Li2Pt3 [P63/mmc]
functional: DFT (r2SCAN)
net magnetization: 0.00 μB/atom